Relaxed structures from a DFT study of the reaction Al(CH3)3(g) → Al(CH3)2* + CH3* (dissociative adsorption; Al(CH3)2 goes to the Sb atom and CH3 to the Al atom) at two bonded surface atoms (bare Al and bare Sb) on clean AlSb(110)

They can include metastable forms and reference structures, such as a clean host or a free molecule. Learned potentials proposed many of the starting structures, and made any amorphous part.

A slab (Al31C3H21Sb30), relaxed in r2SCAN+rVV10 with the first 24 atoms held:
85
Lattice="13.0637 0 0 0 12.3166 0 0 0 27.5" pbc="T T F"
H 2.177 3.626 6
H 6.532 3.626 6
H 10.886 3.626 6
H 2.177 9.784 6
H 6.532 9.784 6
H 10.886 9.784 6
H 0 0.912 6.114
H 4.355 0.912 6.114
H 8.709 0.912 6.114
H 0 7.071 6.114
H 4.355 7.071 6.114
H 8.709 7.071 6.114
Al 0 0 7.404
Al 4.355 0 7.404
Al 8.709 0 7.404
Sb 2.177 4.619 7.404
Sb 6.532 4.619 7.404
Sb 10.886 4.619 7.404
Al 0 6.158 7.404
Al 4.355 6.158 7.404
Al 8.709 6.158 7.404
Sb 2.177 10.777 7.404
Sb 6.532 10.777 7.404
Sb 10.886 10.777 7.404
Al 2.174 3 9.543
Al 6.531 3.006 9.549
Al 2.18 9.158 9.548
Al 6.532 9.154 9.543
Al 10.887 9.159 9.547
Sb 4.353 1.466 9.602
Sb 8.707 1.467 9.604
Sb 13.059 1.464 9.604
Al 10.884 3.006 9.552
Sb 0.001 7.621 9.61
Sb 4.355 7.616 9.612
Sb 8.712 7.621 9.606
Sb 2.179 4.532 11.742
Al 4.361 12.211 11.732
Al 13.054 12.223 11.746
Sb 6.533 4.526 11.755
Sb 10.883 4.529 11.762
Al 4.359 6.077 11.771
Al 8.704 6.081 11.763
Al 13.058 6.079 11.768
Sb 2.171 10.678 11.759
Sb 6.537 10.668 11.752
Sb 10.875 10.676 11.757
Al 8.705 12.233 11.75
Sb 4.412 1.463 13.894
Sb 8.714 1.494 13.911
Sb 13.061 1.492 13.904
Al 2.227 2.956 13.91
Sb 4.337 7.609 13.939
Sb 8.686 7.638 13.942
Sb 13.052 7.668 13.929
Al 6.55 3.067 14.017
Al 10.886 3.05 14.014
Al 2.194 9.197 14.014
Al 6.497 9.184 14.005
Al 10.862 9.197 14.013
Al 8.643 5.594 15.614
Al 12.982 5.637 15.594
Al 4.366 11.769 15.58
Al 8.716 11.777 15.577
Al 13.051 11.781 15.574
Al 4.355 5.902 15.976
Sb 2.123 4.307 16.188
Sb 6.478 4.314 16.362
Sb 10.839 4.331 16.375
Sb 2.171 10.53 16.353
Sb 6.542 10.498 16.355
Sb 10.885 10.498 16.364
H 5.352 7.464 17.256
H 3.737 8.098 17.498
C 4.355 7.208 17.643
H 1.075 7.507 17.791
Al 2.907 5.79 18.381
C 1.333 6.913 18.675
H 4.594 7.118 18.715
H 0.462 6.31 18.947
H 4.615 4.094 19.289
H 1.492 7.631 19.488
C 3.744 4.618 19.689
H 3.039 3.859 20.038
H 4.076 5.181 20.568

A slab (Al31C3H21Sb30), relaxed in r2SCAN+rVV10 with the first 24 atoms held:
85
Lattice="13.0637 0 0 0 12.3166 0 0 0 27.5" pbc="T T F"
H 2.177 3.626 6
H 6.532 3.626 6
H 10.886 3.626 6
H 2.177 9.784 6
H 6.532 9.784 6
H 10.886 9.784 6
H 0 0.912 6.114
H 4.355 0.912 6.114
H 8.709 0.912 6.114
H 0 7.071 6.114
H 4.355 7.071 6.114
H 8.709 7.071 6.114
Al 0 0 7.404
Al 4.355 0 7.404
Al 8.709 0 7.404
Sb 2.177 4.619 7.404
Sb 6.532 4.619 7.404
Sb 10.886 4.619 7.404
Al 0 6.158 7.404
Al 4.355 6.158 7.404
Al 8.709 6.158 7.404
Sb 2.177 10.777 7.404
Sb 6.532 10.777 7.404
Sb 10.886 10.777 7.404
Al 2.177 2.985 9.522
Al 2.178 9.159 9.546
Al 6.54 9.16 9.547
Al 10.879 9.16 9.548
Sb 4.365 1.466 9.6
Sb 8.709 1.455 9.619
Sb 13.053 1.466 9.6
Al 6.541 3.008 9.558
Al 10.878 3.008 9.558
Sb 4.36 7.625 9.607
Sb 8.71 7.614 9.612
Sb 13.059 7.625 9.607
Sb 2.178 4.548 11.687
Sb 2.177 10.699 11.742
Al 4.378 12.218 11.734
Al 13.041 12.219 11.734
Sb 6.54 4.519 11.776
Sb 10.88 4.519 11.776
Al 4.371 6.072 11.752
Al 8.71 6.078 11.774
Al 13.048 6.072 11.752
Sb 6.545 10.664 11.769
Sb 10.874 10.664 11.769
Al 8.709 12.247 11.794
Al 2.178 2.94 13.797
Sb 4.397 1.485 13.891
Sb 13.022 1.485 13.891
Sb 0.037 7.59 13.924
Sb 4.318 7.589 13.924
Sb 8.71 1.53 13.964
Sb 8.71 7.635 13.953
Al 2.178 9.187 13.966
Al 6.499 9.151 14.008
Al 10.92 9.151 14.009
Al 6.53 3.103 14.076
Al 10.889 3.104 14.077
Al 4.371 11.775 15.558
Al 8.71 11.768 15.578
Al 13.05 11.775 15.559
Al 8.709 5.629 15.677
Al 0.097 5.861 15.959
Al 4.259 5.86 15.958
Sb 2.177 4.102 16.173
Sb 2.178 10.53 16.31
Sb 6.529 10.488 16.349
Sb 10.891 10.488 16.349
Sb 6.479 4.407 16.417
Sb 10.94 4.409 16.418
H 4.713 7.712 17.071
H 12.709 7.714 17.071
C 0.391 7.188 17.685
C 3.966 7.188 17.684
Al 2.178 6.105 17.875
H 1.019 8.057 17.949
H 3.338 8.057 17.946
H 4.487 6.856 18.584
H 12.933 6.856 18.584
C 2.181 5.575 19.742
H 1.298 4.977 19.982
H 3.06 4.969 19.977
H 2.187 6.441 20.411
